Tersoff (force field) predicts that SiGe$_7$ (P-43m) ((111) biaxial strain, ε = -0.8%) has an energy relative to the unstrained structure of 1.703 meV/atom and an avg. in-plane stress (+ = tension) of -1.549 GPa.
DFT (PBE) gives Pd$_3$Cu (Cmmm) ((001) biaxial strain, ε = -0.8%) (remark: doubtful) an energy relative to the unstrained structure of 1.658 meV/atom.
DFT (PBEsol) predicts that α-LiFeO2-type LiInO$_2$ (-2% axial strain in the [001] direction) has an energy relative to the unstrained structure of 0.862 meV/atom and a uniaxial stress (tension positive) of -1.296 GPa.
EAM (force field) gives α-Ti (+1.5% axial strain in the [0001] direction) an energy relative to the unstrained structure of 1.633 meV/atom and a uniaxial stress (tension positive) of 1.913 GPa.
DFT (PBE) gives Ba$_2$TiSnO$_6$ (Pmm2) ((100) biaxial strain, ε = +2.4%) an energy relative to the unstrained structure of 10.61 meV/atom and an avg. in-plane stress (+ = tension) of 4.981 GPa.
rigid-ion Morse (force field) predicts that ZnAl2O4 spinel (Fd-3m) (-1.6% biaxial strain in the (001) plane) has an energy relative to the unstrained structure of 3.595 meV/atom and an avg. in-plane stress (+ = tension) of -3.952 GPa.
MACE-MPA-0 (machine-learned potential) gives YBiCr$_2$O$_6$ (R3) ((0001) biaxial strain, ε$_∥$ = +3.6%, ε$_⊥$ = 0) an energy relative to the unstrained structure of 38.88 meV/atom and an avg. in-plane stress (+ = tension) of 12.35 GPa.
revPBE+D3(BJ) gives Na2CaOF2 (P4/mmm) (-0.5% uniaxial strain along [001]) an energy relative to the unstrained structure of 0.185 meV/atom and a uniaxial stress (tension positive) of -0.713 GPa.
DFT (PBE) gives Sc$_4$InN$_5$ (C2/m) (-2% axial strain in the [100] direction) an energy relative to the unstrained structure of 5.150 meV/atom and a uniaxial stress (tension positive) of -6.955 GPa.
DFT (PBE) gives YSc$_6$AlN$_8$ (C2/m) (-0.8% axial strain in the [001] direction) an energy relative to the unstrained structure of 0.784 meV/atom and a uniaxial stress (tension positive) of -2.609 GPa.
DFT (PBE) predicts that GeSiN$_2$O (Cc) ((001) biaxial strain, ε = +3%) (remark: doubtful) has an energy relative to the unstrained structure of 18.77 meV/atom.
r2SCAN meta-GGA predicts that wurtzite SiGe (P63mc) (-2.4% uniaxial strain along [0001]) has an energy relative to the unstrained structure of 7.932 meV/atom and a uniaxial stress (tension positive) of -5.036 GPa.